formula, symmetry, case, theory, remark, result, experiment
monoclinic GaAlSc2Mg2O8, #6, -, LDA, -, density 4.026 g/cm³; mean distance to the nearest neighbour 1.926 Å; lattice constant a 5.614 Å; lattice constant b 3.240 Å; lattice constant c 8.445 Å; β of the conventional cell 102.8 °, -
1T-hafnium disulfide, -, "freestanding sheet, layer count 1", optB86b-vdW, -, mean electron effective mass 0.42 electron masses, -
Ti2CSn MAX phase, #194, -, PBE, -, density of states within about 0.4 eV of the Fermi level 0.478 states/eV per atom, -
BaSn5, P6/mmm, "(11-20) surface, 8.0 Å film", LDA, doubtful: it includes the strain energy of another functional's geometry, surface energy 0.64 J/m², -
Ga3NSb2, I-4m2, "(100) surface, 5.8 Å film", PBEsol, -, work function 4.55 eV, -
orthorhombic Mn-Fe-Ni compound MnFe2Ni, #47, -, MEAM (force field), -, volume 11.8 Å³ per atom, -
monoclinic Ga4In2Se3S3, #8, "freestanding sheet, 2-layer-thick film", PET-OMAD-S+D3(BJ) (machine-learned potential), -, cleavage energy 0.47 J/m², -
tetragonal strontium zirconium titanium oxide (Sr2ZrTiO6), #87, "(100) facet, t_film = 8.4 Å", PBEsol, -, theoretical smallest direct gap 2.971 eV, -
rock-salt thallium iodide, -, "(110) facet, t_film = 12.6 Å", PBE0@PBE, -, theoretical smallest direct gap 3.499 eV, bulk TlI (Cmcm): band gap = 2.8 eV
AlB2-type YB2, P6/mmm, -, LDA, -, density of states within about 0.4 eV of the Fermi level 0.354 states/eV per atom, -
B1 zirconium nitride, -, "(001) facet, t_film = 11.5 Å", rSCAN, -, density of states within about 0.2 eV of the Fermi level 0.337 states/eV per atom, -
Sr2AsF, P4/mmm, under -3% of biaxial strain in the (001) plane (on the ordered crystal's own axes), PBEsol, -, lattice constant a 4.848 Å; lattice constant c 4.106 Å, -